HSE06 gives Bi substituting for Sn in SnGe5Se5Te in P3m1 (1 in 4) (remark: doubtful) a substitution energy of 1.01 eV.
PBEsol gives Zn substituting for Li (site 2 of 3) in Li3NbO4 in P2/c (1 in 12) a substitution energy of 3.50 eV.
r2SCAN+D3(BJ) gives As substituting for Te (site 2 of 4) in W3VS4Te4 in P3m1 (1 in 16) a substitution energy of 0.35 eV.
r²SCAN gives a Cd_Zn center in Y2Pd4ZnSi3 in P-4m2 (1 in 4) a substitution energy of 0.77 eV.
PBEsol gives an Al_Sn center in Pd6Sn2P in P31m (1 in 12) a substitution energy of -0.93 eV.
PET-OMAD-S (machine-learned potential) predicts that Na substituting for Sr (9-fold site) in Sr5Ag2In in Fmmm (1 in 20) has a substitution energy of 0.47 eV.
SevenNet-l3i5 (machine-learned potential) gives F substituting for O (site 2 of 3) in Na3NpO4 in Fmmm (1 in 16) a substitution energy of -0.61 eV.
HSE06 predicts that a Be_Bi center in La2BiO2 in I4/mmm (1 in 5) has a substitution energy of 3.09 eV.
MS-PBEl predicts that Fe substituting for Mg in Mg3N2 in Ia-3 (1 in 24) (remark: doubtful: it includes the strain energy of another functional's geometry) has a substitution energy of 2.00 eV.
PET-MAD-S 1.6 (machine-learned potential) predicts that an Ag_Au center (next to 2 Au, 3 In and 4 Sb) in Au4In3Sb in Pmm2 (1 in 16) (remark: doubtful: it relaxed to a cell whose proportions differ from the given one's by over 8%) has a substitution energy of 0.29 eV.
r²SCAN predicts that a Zr_Sc center in BaSc2Te4 in Cmcm (1 in 8) has a substitution energy of 1.21 eV.
r2SCAN+rVV10 gives a Pb_Sn center (site 1 of 3) in ordered Sn0.3Ge0.1Si0.6 in Cm (1 in 9) (remark: doubtful: it includes the strain energy of another functional's geometry) a substitution energy of 0.59 eV.
PBEsol predicts that a Na_K center in rocksalt potassium bromide (1 in 16) has a substitution energy of 0.49 eV.
LAK predicts that Sn substituting for Mg in ilmenite-type MgGeO3 in R-3 (1 in 8) (remark: doubtful: it includes the strain energy of another functional's geometry) has a substitution energy of 6.74 eV.
MACE-MPA-0 (machine-learned potential) predicts that a Lu_Ti center (14-fold site) in Ti2Ni in Fd-3m (1 in 16) has a substitution energy of 0.51 eV.
MACE-MPA-0 (machine-learned potential) gives a Rh_Pt center in Sr3ZnPtO6 in R-3c (1 in 4) a substitution energy of -0.34 eV.
HSE06 gives a Zn_Al center (11-fold site) in Pt2Al3 in P-3m1 (1 in 27) (remark: doubtful: it includes the strain energy of another functional's geometry) a substitution energy of 0.87 eV.
rev-vdW-DF2 predicts that Cu substituting for Ag (next to 2 Ag, 4 Al and 6 Zn) in Ag3Zn4Al2 in C2/m (1 in 12) (remark: doubtful: it includes the strain energy of another functional's geometry) has a substitution energy of -0.03 eV.
SevenNet-l3i5 (machine-learned potential) gives a Sr_Mn center in cesium manganese chloride in Pm-3m (1 in 8) a substitution energy of -4.00 eV.
MACE-MPA-0 (machine-learned potential) predicts that a Sn_Tl center (10-fold site) in Sr5Tl3 in Fmmm (1 in 12) has a substitution energy of -0.73 eV.
r2SCAN+rVV10 predicts that Mg substituting for Mn in Mn2Al in I4/mmm (1 in 18) has a substitution energy of 2.02 eV.
r2SCAN+rVV10 predicts that an Al_Si center (next to 3 Co and 6 Zr) in ZrCoSi in P21/m (1 in 12) (remark: doubtful: it includes the strain energy of another functional's geometry) has a substitution energy of 1.54 eV.
PET-OMAD-S (machine-learned potential) gives a Lu_Sc center in ScRhCu4 in F-43m (1 in 4) a substitution energy of 0.40 eV.
PET-OMat-S+D3(BJ) (machine-learned potential) gives a Gd_Y center (site 2 of 3) in monoclinic yttrium oxide (1 in 18) a substitution energy of 0.32 eV.
r²SCAN gives a Pb_Ba center in BaOsF6 in R-3m (1 in 4) a substitution energy of 5.53 eV.
r²SCAN predicts that Ge substituting for P (8-fold site) in CsZn4P3 in P4/mmm (1 in 12) has a substitution energy of 1.16 eV.
LDA predicts that Sn substituting for Pb (next to 3 Se) in PbCdSeTe in P1 (1 in 9) (remark: doubtful: it includes the strain energy of another functional's geometry) has a substitution energy of 0.09 eV.
PBEsol gives Pd substituting for Ni (site 1 of 2) in Zr2Ni2P3 in P-1 (1 in 8) a substitution energy of 0.51 eV.
r²SCAN predicts that a Hf_In center (site 2 of 3) in ZnIn3AsSe4 in P1 (1 in 12) has a substitution energy of -0.10 eV.
r2SCAN+D3(BJ)-ATM predicts that a Mo_Nb center in calcium pyroniobate in Fd-3m (1 in 8) (remark: doubtful: it includes the strain energy of another functional's geometry) has a substitution energy of 3.35 eV.
PBEsol predicts that a Cu_Cd center in rocksalt cadmium oxide (1 in 16) has a substitution energy of 1.77 eV.
PBEsol gives a Pb_In center (site 1 of 2) in In2GaAl3P6 in P3m1 (1 in 6) a substitution energy of 1.56 eV.